Calculated properties

Formula & Space group & Theory & Result \\
\hline
rhombohedral NaCaLa6Al12Th8Si12O20 & R-3m & r2SCAN & energy above competing phases 64 meV/atom; cohesive energy 6.08 eV/atom; states at Fermi level 0.06 per eV per atom \\
orthorhombic iridium tantalum oxide (IrTaO4) & P2_12_12 & r²SCANh & volume 11 Å³/atom \\
cation-ordered rock salt Li3NbO4 & - & r2SCAN & bulk modulus 104 GPa \\
hexagonal indium aluminum sulfide (In4Al2S9) & P6_3cm & r²SCAN+rVV10 & shear modulus 24 GPa; Young's modulus 62 GPa \\